First-principles data

compound, space group, system, method, remark, result
HfZr3Sb2As2, P3m1, "Ge substituting for As (next to 6 Zr), 1 in 8", HSE06, -, density of states within about 0.4 eV of the Fermi energy 0.278 states/eV per atom
S4Sc3, "P-1, No. 2", "substitutional bromine on the sulfur site (BrS) (5-fold site), site fraction 1/16", PBEsol, -, density of states within about 0.4 eV of the Fermi energy 0.344 states/eV per atom
CeMnSi, "P4/nmm, No. 129", -, r²SCAN, -, density of states within about 0.4 eV of the Fermi energy 1.687 states/eV per atom
AlFe5, "C2/m, No. 12", "substitutional platinum on the iron site (PtFe) (next to 8 Fe), site fraction 1/20", HSE06, -, density of states within about 0.4 eV of the Fermi energy 0.321 states/eV per atom; spin polarisation near the Fermi level -26.36 %; net spin magnetisation per cell 53.82 μ_B; highest spin moment of any atom 3.126 μ_B
HfTi2VSi8, P1, "neutral Ti vacancy (site 2 of 2), 36-atom cell", MS-PBEl, -, density of states within about 0.4 eV of the Fermi energy 0.311 states/eV per atom
CoInMn2, "F-43m, No. 216", "substitutional nickel on the cobalt site (NiCo), site fraction 1/8", N12, doubtful, density of states within about 0.4 eV of the Fermi energy 0.919 states/eV per atom; spin polarisation near the Fermi level 12.17 %; net spin magnetisation per cell 13.21 μ_B; highest spin moment of any atom 3.284 μ_B
AgAlZr, "P31m, No. 157", "neutral silver interstitial (Ag(i)), supercell size: 27 atoms", HSE06, -, density of states within about 0.4 eV of the Fermi energy 0.427 states/eV per atom
CuLaO3, "Imma, No. 74", "substitutional palladium on the copper site (PdCu), site fraction 1/8", r2SCAN+rVV10, -, density of states within about 0.4 eV of the Fermi energy 0.238 states/eV per atom
GaIn4Sc5, "P4/mmm, No. 123", -, PBEsol, -, density of states within about 0.4 eV of the Fermi energy 0.845 states/eV per atom
Cu2GaY4Zn, "R-3m, No. 166", "substitutional lead on the gallium site (PbGa), site fraction 1/4", MS1, -, density of states within about 0.4 eV of the Fermi energy 0.716 states/eV per atom
Ca2Cr3O8, "C2/m, No. 12", "neutral chromium on the calcium site (CrCa), supercell size: 26 atoms", HSE06, -, density of states within about 0.4 eV of the Fermi energy 0.076 states/eV per atom; spin polarisation near the Fermi level 100 %; net spin magnetisation per cell 16 μ_B; highest spin moment of any atom 2.579 μ_B
YPt3P, Pm, "As substituting for P, 1 in 6", HSE06, -, density of states within about 0.4 eV of the Fermi energy 0.368 states/eV per atom